Simulation summary

When BaP2O4H4 (Ccce) (ε_[001] = +0.5%, uniaxial) is calculated with MS-B86bl, the harmonic average of the effective mass of holes over crystal directions is 1.547 mₑ.
We ran GGA-PBEsol on LiScRhSb (F-43m) and found that its harmonic average of the effective mass of holes over crystal directions is 0.376 mₑ, its arithmetic mean of the Voigt and Reuss shear moduli is 61.98 GPa, its Young's modulus (Voigt–Reuss–Hill average) is 158.4 GPa, its second-order elastic constant C11 is 169.8 GPa and its second-order elastic constant C12 is 93.61 GPa.
We ran EV93 on BaSiS3 (C2/m) and found that its harmonic average of the effective mass of holes over crystal directions is 1.705 mₑ.
When ZnNbVO6 (Cm) is calculated with r²SCAN, the harmonic average of the effective mass of holes over crystal directions is 1.542 mₑ.
When TlNiAlF6 (P312) ((0001) biaxial strain, ε = +3.6%) is calculated with PBEsol+U, the harmonic average of the effective mass of holes over crystal directions is 1.300 mₑ, the largest local magnetic moment (spin contribution) is 1.794 μ_B, the total energy per atom referenced to zero strain is 12.85 meV per atom and the average in-plane normal stress (+ tensile, − compressive) is 3.723 GPa.
We ran rVV10 on thiourea (thiocarbamide) (Pnma) (ε_[001] = -1.2%, uniaxial) and found that its harmonic average of the effective mass of holes over crystal directions is 1.189 mₑ, its total energy per atom referenced to zero strain is 0.118 meV per atom and its applied uniaxial stress (σ > 0 for tension) is -0.283 GPa.
When Cs4Ag2PBi (Amm2) is calculated with LDA, the harmonic average of the effective mass of holes over crystal directions is 0.912 mₑ.
We ran LDA on IrSF (P3m1) and found that its harmonic average of the effective mass of holes over crystal directions is 0.736 mₑ.
We ran r²SCAN+D3(BJ) on HfZrPdS6 (P1) (-2% biaxial strain in the (010) plane) (remark: doubtful) and found that its harmonic average of the effective mass of holes over crystal directions is 1.059 mₑ.
When a 2D sheet of ordered GeS1.5Se0.5 is calculated with r²SCAN-L, the harmonic average of the effective mass of holes over crystal directions is 0.291 mₑ.
We ran r²SCAN+rVV10 on Pb3Zn2S5 (I4/mmm) and found that its harmonic average of the effective mass of holes over crystal directions is 0.359 mₑ.
We ran GGA-PBEsol on CaSbAsO6 (P-31m) (on the lattice of SrSbAsO6) (remark: doubtful: two programs disagree under PBEsol) and found that its harmonic average of the effective mass of holes over crystal directions is 5.131 mₑ.
When CuMnO2 (P-1) ((001) biaxial strain, ε = +1%) is calculated with GGA-PBEsol (remark: doubtful), the harmonic average of the effective mass of holes over crystal directions is 2.532 mₑ.
When K2CdTiO4 (I-4) (under +1.12% shear between [001] and [110]) is calculated with vdW-DF-C09 (remark: doubtful), the harmonic average of the effective mass of holes over crystal directions is 5.759 mₑ.
When InAl4As4Sb (I-4m2) (+2.4% equibiaxial strain in (001), other strain components zero) is calculated with TASK, the harmonic average of the effective mass of holes over crystal directions is 0.261 mₑ.
When silver(I) cyanide (R3m) ((11-20) biaxial strain, ε = -1%) is calculated with r²SCAN+D3(BJ) (remark: doubtful: it relaxed to a cell whose proportions differ from the given one's by over 8%), the harmonic average of the effective mass of holes over crystal directions is 1.334 mₑ, the total energy per atom referenced to zero strain is 2.627 meV per atom and the average in-plane normal stress (+ tensile, − compressive) is -2.431 GPa.